Computed values

When pyrite-type CuTe2 is calculated with PBEsol + SOC, the resistivity rise at 300 K is 0.34 % per K, the resistivity at 77 K is 13 μΩ cm, the resistivity of 8nm wire along best of three axes at 300 K is 89 μΩ cm, the current weighted mean free path at 300 K is 3.9 nm, the Drude lifetime at 300 K is 7.8 fs and the electronic thermal conductivity by Wiedemann Franz at 300 K is 12 W/(m K). We ran DFT-r2SCAN on tetragonal La2Pd2AsPO2 (space group P4mm) (600 K) and found that its frequency below which heat is carried (50%) is 58 cm-1 and its frequency below which heat is carried (90%) is 345 cm-1. When BaCu2(AsO4)2 (space group P21/c) is calculated with DFT-r2SCAN, the rms displacement at 298 K (Ba, a) is 0.103 Å, the rms displacement at 298 K (Ba, b) is 0.123 Å, the rms displacement at 298 K (Ba, c) is 0.091 Å, the rms displacement at 298 K (Cu, a) is 0.109 Å, the rms displacement at 298 K (Cu, b) is 0.110 Å and the rms displacement at 298 K (Cu, c) is 0.080 Å. When orthorhombic BaBiO(BO3) (space group Pnma) (600 K) is calculated with DFT-r2SCAN, the lattice thermal conductivity within one 100 nm grain (a) is 0.65 W/(m K), the lattice thermal conductivity within one 100 nm grain (b) is 2.1 W/(m K) and the lattice thermal conductivity within one 100 nm grain (c) is 0.78 W/(m K). When holes in Ba3Se2S (space group P-3m1) is calculated with r²SCAN + SOC, the Seebeck coefficient at 300 K (doping 1e+18 per cm³) is 545 μV/K, the Seebeck coefficient at 300 K (doping 1e+19 per cm³) is 351 μV/K, the Seebeck coefficient at 300 K (doping 1e+20 per cm³) is 176 μV/K and the Seebeck coefficient at 300 K (doping 1e+21 per cm³) is 86 μV/K. When holes in Mg3Ga2Se6 (space group R3) is calculated with r²SCAN + SOC, the highest power factor over relaxation time (300 K) is 11 ×10¹⁰ W/(m K² s), the highest power factor over relaxation time (600 K) is 19 ×10¹⁰ W/(m K² s) and the highest power factor over relaxation time (900 K) is 22 ×10¹⁰ W/(m K² s). We ran DFT-r2SCAN on orthorhombic Er2B2O5Cl2 (space group Pbam) and found that its rms displacement at 298 K (Er, a) is 0.072 Å, its rms displacement at 298 K (Er, b) is 0.069 Å, its rms displacement at 298 K (Er, c) is 0.116 Å, its rms displacement at 298 K (B, a) is 0.075 Å, its rms displacement at 298 K (B, b) is 0.073 Å and its rms displacement at 298 K (B, c) is 0.124 Å. We ran DFT-r2SCAN on monoclinic BaAg2SiF8 (space group P2/m) and found that its electronic permittivity is 2.38, its ionic permittivity is 5.83, its refractive index is 1.54, its birefringence is 0.026, its reflectance below the gap is 0.046 and its electronic polarisability is 13.4 Å³ per formula unit. When wurtzite MgO (space group P63mc) is calculated with DFT-r2SCAN, the highest phonon frequency is 732 cm-1, the highest longitudinal phonon frequency at gamma is 732 cm-1, the mean phonon frequency is 407 cm-1, the Debye temperature of the mean phonon frequency is 781 K, the widest phonon gap is 0 cm-1 and the zero point energy is 75.7 meV/atom. In the lab, MgO (Fm-3m) shows a Debye temperature of 950 K (calorimetric, from low-temperature heat capacity). In the lab, MgO (NaCl type, Fm-3m) shows a zone-centre LO phonon of 730 cm⁻¹ (infrared reflectivity oscillator fit). We ran DFT-r2SCAN on Ti3GaC2 MAX phase (remark: without LO-TO splitting) and found that its highest zone-center phonon frequency is 671 cm-1. When negative charge carriers (e⁻) in monoclinic USb2O6 (space group C2/m) is calculated with HSE06 + SOC (remark: The electrons are so heavy that they may hop rather than move in bands, which the calculation assumes), the Seebeck coefficient at 900 K (doping 1e+18 per cm³) is -864 μV/K, the Seebeck coefficient at 900 K (doping 1e+19 per cm³) is -665 μV/K, the Seebeck coefficient at 900 K (doping 1e+20 per cm³) is -466 μV/K and the Seebeck coefficient at 900 K (doping 1e+21 per cm³) is -266 μV/K. When orthorhombic BiMgO3 (space group Pnma) is calculated with HSE06 + SOC, the undoped conductivity over relaxation time (a, 300 K) is 96 ×10¹⁸ per Ω m s, the undoped conductivity over relaxation time (a, 600 K) is 140 ×10¹⁸ per Ω m s, the undoped conductivity over relaxation time (a, 900 K) is 160 ×10¹⁸ per Ω m s, the undoped conductivity over relaxation time (b, 300 K) is 21 ×10¹⁸ per Ω m s, the undoped conductivity over relaxation time (b, 600 K) is 24 ×10¹⁸ per Ω m s and the undoped conductivity over relaxation time (b, 900 K) is 26 ×10¹⁸ per Ω m s. When the Ag 3d5/2 core level of AgAlO2 (space group P63/mmc) is calculated with DFT-HSE06, the binding energy from the valence band top is 365.06 eV. We ran r²SCAN + SOC on electrons in HgZnO2 (space group R-3m) (remark: The undoped crystal's own electrons and holes change the coefficient by 10 μV/K or more up to 10¹⁸ per cm³ at 900 K, and the second set's often at heavier doping and lower temperature too. Those values hang on the gap, and on giving electrons and holes the same relaxation time. r2SCAN usually makes a gap too narrow. HSE06 gives these bands a gap of 2.28 eV) and found that its Seebeck coefficient at 900 K (doping 1e+18 per cm³) is -512 μV/K, its Seebeck coefficient at 900 K (doping 1e+19 per cm³) is -337 μV/K and its Seebeck coefficient at 900 K (doping 1e+20 per cm³) is -168 μV/K. When rhombohedral Ba7Pd(BO3)6 (space group R-3) (300 K) is calculated with DFT-r2SCAN, the lattice thermal conductivity within one 100 nm grain (a) is 1.1 W/(m K), the lattice thermal conductivity within one 100 nm grain (b) is 1.1 W/(m K) and the lattice thermal conductivity within one 100 nm grain (c) is 1.2 W/(m K). When hexagonal GaTe (space group P63/mmc) (at 300 K) is calculated with r²SCAN+rVV10, the median speed (heat carriers along the worst direction) is 0.80 km/s and the median lifetime (heat carriers along the worst direction) is 94 ps. When trigonal Cd2SeS (space group P3m1) is calculated with r²SCAN + SOC, the undoped carriers of each sign (600 K) is 2.2e+14 per cm³ and the undoped carriers of each sign (900 K) is 2e+16 per cm³. We ran r²SCAN + SOC on negative charge carriers (e⁻) in cubic LiTaO3 (space group P213) and found that its Seebeck coefficient at 600 K (doping 1e+18 per cm³) is -790 μV/K, its Seebeck coefficient at 600 K (doping 1e+19 per cm³) is -591 μV/K, its Seebeck coefficient at 600 K (doping 1e+20 per cm³) is -394 μV/K and its Seebeck coefficient at 600 K (doping 1e+21 per cm³) is -201 μV/K. When wolframite-type GaTaO4 is calculated with DFT-r2SCAN, the rms displacement along one axis at 0 K (Ga) is 0.036 Å, the rms displacement along one axis at 0 K (Ta) is 0.026 Å and the rms displacement along one axis at 0 K (O) is 0.051 Å. We ran r²SCAN + SOC on holes in AgCuHgGeSe4 (space group I-4) (remark: The undoped crystal's own electrons and holes change the coefficient by 10 μV/K or more up to 10¹⁹ per cm³ at 300 K, up to 10²⁰ at 600 K and up to 10²⁰ at 900 K, and the second set's often at heavier doping and lower temperature too. Those values, of which some even have their sign reversed, hang on the gap, and on giving electrons and holes the same relaxation time. r2SCAN can close a real gap) and found that its Seebeck coefficient at 900 K (doping 1e+18 per cm³) is -69 μV/K, its Seebeck coefficient at 900 K (doping 1e+19 per cm³) is -44 μV/K, its Seebeck coefficient at 900 K (doping 1e+20 per cm³) is 165 μV/K and its Seebeck coefficient at 900 K (doping 1e+21 per cm³) is 154 μV/K. We ran DFT-r2SCAN on LiZnP (space group F-43m) and found that its nearest neighbours (Li–P) is 2.47 Å and its nearest neighbours (Zn–P) is 2.47 Å. We ran r²SCAN+rVV10 on orthorhombic BaAg2GeSe4 (space group I222) and found that its energy above hull is 0.0 meV/atom, its cohesive energy is 3.77 eV/atom and its density is 5.84 g/cm³. When it is measured, the density is 5.821 g/cm³ (orthorhombic, X-ray density). When Mg3Hf2ZrN6 (space group C2/m) is calculated with DFT-r2SCAN, the highest polar longitudinal frequency is 676 cm-1. We ran r²SCAN+U and HSE06 on Dy2NiMnO6 (space group P21/c) and found that its static dielectric constant is 16.3. We ran DFT-r2SCAN on ScAsO3 (space group R3m) and found that its mean phonon frequency (Sc) is 286 cm-1, its mean phonon frequency (As) is 228 cm-1 and its mean phonon frequency (O) is 428 cm-1. When rhombohedral CuSiAsS (space group R3m) is calculated with DFT-r2SCAN (remark: signs depend on the cell's orientation), the piezoelectric strain coefficient (d15) is -0.9 pC/N, the piezoelectric strain coefficient (d22) is -1.1 pC/N, the piezoelectric strain coefficient (d31) is -0.5 pC/N and the piezoelectric strain coefficient (d33) is 0.5 pC/N. We ran DFT-r2SCAN on monoclinic CsLuW2O8 (space group P2/c) (600 K) and found that its cubic forces at classical thermal displacements percent of harmonic is 20, its four phonon percent of heat carrying phonons scattering is 18 and its tunnelling percent of conductivity is 35. We ran DFT-HSE06 on byströmite (MgSb2O6) and found that its electronic permittivity is 3.68, its refractive index is 1.92, its birefringence is 0.083, its reflectance below the gap is 0.099 and its electronic polarisability is 11.4 Å³ per formula unit. When it is measured, the refractive index is 1.885 (bystromite, at 589 nm). We ran HSE06 + SOC on holes in wurtzite GaSb and found that its highest power factor over relaxation time (with a coefficient of at least 100 microvolt per K, 300 K) is 2.1 ×10¹⁰ W/(m K² s). We ran DFT-r2SCAN on hexagonal LaMg2ZnP3 (space group P63/mmc) (600 K) and found that its lattice thermal conductivity within one 100 nm grain (a) is 3.7 W/(m K), its lattice thermal conductivity within one 100 nm grain (b) is 3.7 W/(m K) and its lattice thermal conductivity within one 100 nm grain (c) is 1.1 W/(m K). When triclinic CuAuF5 (space group P-1) is calculated with DFT-HSE06, the electronic permittivity is 2.79, the refractive index is 1.67, the birefringence is 0.255, the reflectance below the gap is 0.063 and the electronic polarisability is 8.55 Å³ per formula unit. When holes in In2WO6 (space group P42/mnm) is calculated with HSE06 + SOC, the highest power factor over relaxation time (300 K) is 5.1 ×10¹⁰ W/(m K² s), the highest power factor over relaxation time (600 K) is 14 ×10¹⁰ W/(m K² s) and the highest power factor over relaxation time (900 K) is 23 ×10¹⁰ W/(m K² s).